First-principles data

According to r2SCAN+D3(BJ), the (11-20) surface of BaCdOS in P63mc (10.4 Å film) (remark: doubtful: it includes the strain energy of another functional's geometry) has a surface formation energy of 0.70 J m-2.

At the LDA level, the (001) facet of monoclinic AgBS2 in C2/c, No. 15 (4.6 Å slab) (remark: doubtful: it includes the strain energy of another functional's geometry) shows a surface formation energy of 0.51 J m-2.

According to r2SCAN, the (100) facet of orthorhombic Sc3Se2S in Immm, No. 71 (7.5 Å slab) has a surface formation energy of 0.98 J m-2.

At the PBEsol level, the (110) facet of monoclinic Ti4CN3 in P2/c, No. 13 (7.6 Å slab) shows a surface formation energy of 2.37 J m-2.

At the PET-OMat-S (machine-learned potential) level, the (101) facet of tetragonal Mn3Ni2 in P4/mmm, No. 123 (10.8 Å slab) shows a surface formation energy of 2.27 J m-2.

At the HSE06 level, the (100) surface of Au2Cu2SnSb in I4mm (6.2 Å film) (remark: doubtful: it includes the strain energy of another functional's geometry) shows a surface formation energy of 0.77 J m-2.

At the MS-PBEl level, the (001) facet of orthorhombic Y2AgSe in Cmcm, No. 63 (8.3 Å slab) (remark: doubtful: it includes the strain energy of another functional's geometry) shows a surface formation energy of 0.98 J m-2.

According to r2SCAN, the (11-20) surface of BaVF6 in R-3 (3.7 Å film) has a surface formation energy of 0.30 J m-2.

At the TM level, the (101) surface of BaIr2Sn2 in I4/mmm (8.3 Å film) (remark: doubtful: it includes the strain energy of another functional's geometry) shows a surface formation energy of 1.14 J m-2.

According to PBEsol, the (110) facet of tetragonal ZrTaIr2 in P4/mmm, No. 123 (10.5 Å slab) has a surface formation energy of 2.65 J m-2.

According to MACE-MPA-0 (machine-learned potential), the (10-10) facet of hexagonal Nb in P63/mmc, No. 194 (9.4 Å slab) has a surface formation energy of 1.79 J m-2. When Nb (Im-3m) is measured, the mean surface energy is 2.1 J/m² (high temperature, printed temperature unit doubtful).

At the r2SCAN+rVV10 level, the (10-10) facet of hexagonal MgCuP in P-62m, No. 189 (16.3 Å slab) shows a surface formation energy of 1.31 J m-2.

At the HISS level, the (11-20) facet of rhombohedral Ba2Pt2Al in R-3m, No. 166 (6.5 Å slab) (remark: doubtful: it includes the strain energy of another functional's geometry) shows a surface formation energy of 0.60 J m-2.

According to r2SCAN+rVV10, the (100) facet of tetragonal KLiCrO4 in I-4, No. 82 (5.5 Å slab) has a surface formation energy of 0.23 J m-2.

At the LDA level, the (11-20) surface of MgAu2ZnAl in P3m1 (6.7 Å film) (remark: doubtful: it includes the strain energy of another functional's geometry) shows a surface formation energy of 1.26 J m-2.

At the PBEsol level, the (010) facet of monoclinic MgY2Te4 in C2/m, No. 12 (8.5 Å slab) shows a surface formation energy of 0.52 J m-2.

According to r2SCAN, the (100) facet of tetragonal ScPtPdZn in I-4m2, No. 119 (8.2 Å slab) has a surface formation energy of 1.61 J m-2.

At the WC level, the (100) facet of tetragonal Rb4OBr2 in I4/mmm, No. 139 (8.1 Å slab) (remark: doubtful: it includes the strain energy of another functional's geometry) shows a surface formation energy of 0.15 J m-2.

At the r2SCAN level, the (110) facet of cubic TiRhCoSn in F-43m, No. 216 (6.5 Å slab) (remark: not the ground state; doubtful) shows a surface formation energy of 1.75 J m-2.

According to r2SCAN, the (010) surface of Pb3SnS4 in P21/m (8.3 Å film) has a surface formation energy of 0.18 J m-2.

At the PET-MAD-S 1.6+D3(BJ) (machine-learned potential) level, the (11-20) facet of hexagonal BiSF in P63mc, No. 186 (6.0 Å slab) shows a surface formation energy of 0.61 J m-2.

According to r2SCAN+rVV10+SOC, the (110) facet of orthorhombic Nb3SiN in Cmcm, No. 63 (12.5 Å slab) (remark: doubtful: it includes the strain energy of another functional's geometry) has a surface formation energy of 2.76 J m-2.

According to PET-OMat-S (machine-learned potential), the (11-20) surface of Fe2Co in P-6m2 (3.6 Å film) has a surface formation energy of 2.43 J m-2.

According to r2SCAN+rVV10, the (11-20) surface of V2Fe in P-3m1 (8.1 Å film) has a surface formation energy of 3.38 J m-2.